Crystal; Symmetry; System; Method; Remark; Result; observed
PtHfSi (010) surface; Pnma; d_slab = 7.8 Å; rev-vdW-DF2; -; work function φ 4.79 eV; -
LiMnAs; P4/nmm; (100) surface, 5.7 Å film; PBEsol; not the ground state; work function φ 3.33 eV; -
α-CsCl; Pm-3m; -; SCAN; doubtful: it includes the strain energy of another functional's geometry; enthalpy of formation -2.25 eV atom⁻¹; formation enthalpy -442.8 kJ/mol (298 K)
rock-salt PbTe; Fm-3m; Se substituting for Te, 1 in 16; HSE06@PBE; -; "calculated largest energy gap near the Fermi level 0.890 eV; calculated HOMO-LUMO energy gap ΔEHL 0.890 eV"; undoped PbTe (Fm-3m): band gap 0.3 eV (298 K)
Hf2TiS6; C2/m; sheet, 2 layers; vdW-DF-cx; -; E_vac − E_VBM 6.28 eV; -
CuPt-ordered In0.5Ga0.5Sb (11-20) surface; R3m; d_slab = 9.1 Å; PBE+D3(BJ); -; E_vac − E_CBM 3.96 eV; -
Mo2ReS3Se3; Cm; -; PBE+D3(BJ); -; enthalpy of formation -0.65 eV atom⁻¹; -
L12-ordered PdFe3 (111) surface; -; d_slab = 4.2 Å; vdW-DF; doubtful: it includes the strain energy of another functional's geometry; surface formation energy 1.78 J/m2; -
MnPSe3; R-3; sheet, 2 layers; rev-vdW-DF2; not the ground state; cleaving energy 0.31 J/m2; -
InGaSe2; -; sheet; PBEsol; -; "calculated largest energy gap near the Fermi level 1.662 eV; calculated HOMO-LUMO energy gap ΔEHL 1.662 eV"; -
InAs; Pa-3; (001) surface, 7.5 Å film; HSE03; doubtful: the cells may differ in a second way, such as a distortion that only some of them made, so their differences needn't come from the stated change; calculated band-gap energy 1.56 eV; bulk InAs (sphalerite, F-43m): band gap 0.36 eV (at Γ)
MnCrTl2Cl6; P4/mmm; -; PBE; -; "D(E) averaged from about 0.4 eV below to about 0.4 eV above EF 0.121 states/eV per atom; maximum site-projected spin moment 4.341 μ_B"; -
ordered W0.5Mo0.5Si2 (100) surface; C2/m; d_slab = 11.8 Å; PBE; -; D(E) averaged from about 0.2 eV below to about 0.2 eV above EF 0.427 states/eV per atom; -
Ba2H3NO6; P-62m; neutral V_Ba center, 24-site supercell; PBEsol; -; "calculated largest energy gap near the Fermi level 2.945 eV; calculated HOMO-LUMO energy gap ΔEHL 0.000 eV"; -
CrB-type ScSi (001) surface; -; d_slab = 10.9 Å; PBE; doubtful: it includes the strain energy of another functional's geometry; surface formation energy 1.37 J/m2; -
Bi2Sb2Se3Te3; Cm; (010) surface, 6.3 Å film; PBEsol; -; E_vac − E_CBM 4.43 eV; -